Formula & Space group & System & Functional & Remark & Result \\
\hline
D022 Al₃Zr & I4/mmm & - & HSE & - & D(E) averaged from about 0.2 eV below to about 0.2 eV above EF 0.252 states/eV per atom; avg. Fermi velocity vF 8.185 10⁵ m/s \\
AuSn2Te3 & Immm & - & LAK & - & D(E) averaged from about 0.2 eV below to about 0.2 eV above EF 0.365 states/eV per atom \\
NbCr3Al2C2 & P3m1 & -3% biaxial strain in the (0001) plane & GGA-PBEsol & doubtful: the average over energy may be far from the value at the Fermi level itself, and can even change the other way & D(E) averaged from about 0.2 eV below to about 0.2 eV above EF 0.676 states/eV per atom \\
Pd₂S₃ (palladium sulfide) & R-3m & - & HSE & - & D(E) averaged from about 0.2 eV below to about 0.2 eV above EF 0.450 states/eV per atom \\
A15 Mo & - & - & GGA-PBEsol & - & D(E) averaged from about 0.2 eV below to about 0.2 eV above EF 0.627 states/eV per atom \\
Ti₂AuAl intermetallic & I4/mmm & constrained to the Hf₂AuAl lattice & DFT-LDA & - & D(E) averaged from about 0.2 eV below to about 0.2 eV above EF 1.351 states/eV per atom; avg. Fermi velocity vF 2.679 10⁵ m/s; highest spin magnetic moment among all atomic sites 0.000 μ_B \\
Nb₃Os intermetallic & P4/mmm & - & AM05 & - & D(E) averaged from about 0.2 eV below to about 0.2 eV above EF 0.490 states/eV per atom; avg. Fermi velocity vF 6.027 10⁵ m/s \\
NbHfCGe & P-3m1 & - & DFT-LDA & - & D(E) averaged from about 0.2 eV below to about 0.2 eV above EF 0.381 states/eV per atom \\
Sc2TeS & R3m & +2% biaxial strain in the (10-10) plane & DFT-LDA & doubtful: the k-mesh, or the interpolation on it, may be too coarse & D(E) averaged from about 0.2 eV below to about 0.2 eV above EF 0.253 states/eV per atom; avg. Fermi velocity vF 2.631 10⁵ m/s \\
WAlO₄ (tungsten aluminum oxide) & Cmmm & under biaxial strain of -0.75% in the (001) plane & r2SCAN-L & - & D(E) averaged from about 0.2 eV below to about 0.2 eV above EF 0.169 states/eV per atom; strain energy 2.092 meV atom⁻¹; mean biaxial stress (tension positive) -3.921 GPa \\
MoAs2 & C2/m & +2% biaxial strain in the (010) plane & GGA-PBEsol & - & D(E) averaged from about 0.2 eV below to about 0.2 eV above EF 0.389 states/eV per atom; strain energy 13.77 meV atom⁻¹; mean biaxial stress (tension positive) 6.366 GPa \\
Mg₂TiCd intermetallic & P4/mmm & - & r²SCAN & - & D(E) averaged from about 0.2 eV below to about 0.2 eV above EF 0.895 states/eV per atom; avg. Fermi velocity vF 3.309 10⁵ m/s; arithmetic mean of the Voigt and Reuss shear moduli 26.57 GPa; E_Hill 70.41 GPa; elastic stiffness constant C11 79.61 GPa; elastic stiffness constant C12 73.53 GPa \\
YAu₄Ga intermetallic & Cmmm & constrained to the YCu₄Ga lattice & rMS-RPBEl & - & D(E) averaged from about 0.2 eV below to about 0.2 eV above EF 0.437 states/eV per atom \\
Sn₄CuLiTiHf & Pmm2 & - & AM05 & - & D(E) averaged from about 0.2 eV below to about 0.2 eV above EF 0.546 states/eV per atom \\
Fe₅Co₄Ni intermetallic & P4/m & applied [100]–[001] shear of +1.5% & GGA-PBEsol & - & D(E) averaged from about 0.2 eV below to about 0.2 eV above EF 0.981 states/eV per atom; spin polarisation near the Fermi level -69.73 %; highest spin magnetic moment among all atomic sites 2.688 μ_B; strain energy 1.098 meV atom⁻¹; shear stress 2.136 GPa \\
VWB4 & Pmmm & - & MS-PBEl & - & D(E) averaged from about 0.2 eV below to about 0.2 eV above EF 0.409 states/eV per atom \\